DFT results

1. TiSi5C6 (R3), neutral C vacancy (site 1 of 4), 48-atom cell, from the pure elements: MACE-MPA-0 (machine-learned potential) defect formation enthalpy ΔH_f 1.26 eV
2. As3GaIn6P4 (Cm), neutral interstitial Li, 28-atom cell, from the pure elements: PET-OMat-S (machine-learned potential) defect formation enthalpy ΔH_f -0.58 eV
3. Ga8S5Se3 (P3m1), neutral antisite Se on the S sublattice (site 3 of 5), 48-atom cell, from the pure elements: rVV10 defect formation enthalpy ΔH_f 0.36 eV
4. CoNi2Pt2 (R3m), neutral Co vacancy, 35-atom cell, from the pure elements: r²SCAN defect formation enthalpy ΔH_f 1.21 eV
5. As2CdHg4I4 (P2_1), neutral antisite As on the Hg sublattice (site 3 of 4), 44-atom cell, from the pure elements: PBEsol defect formation enthalpy ΔH_f 1.48 eV
6. LaO4Sc2 (Fd-3m), neutral O interstitial, 56-atom cell, from the pure elements: r²SCAN defect formation enthalpy ΔH_f -6.49 eV
7. MgO8Zn7 (Cm), neutral Zn vacancy (site 6 of 7), 32-atom cell, from the pure elements: r²SCAN+rVV10 (remark: doubtful: it includes the strain energy of another functional's geometry) defect formation enthalpy ΔH_f 6.17 eV
8. Pt4CuAl7 (R3m), neutral Cu-on-Al antisite (site 1 of 7), 48-atom cell, from the pure elements: SevenNet-0 (machine-learned potential) defect formation enthalpy ΔH_f 1.56 eV